Computed values

HISS run on a-InGaZnO₄ (cooled at 270 K/ps) with interstitial H, realization no. 4 of the 168-atom cell, electron chemical potential at the CBM, atomic reference ½H₂ (remark: a learned potential made the glass; not checked against measurements) finished: lowest defect formation energy over all sites, charge state +1 = -1.02 eV, defect formation energy at the lowest-energy site (q = -1, only the hydride counted for q = -1) = -0.20 eV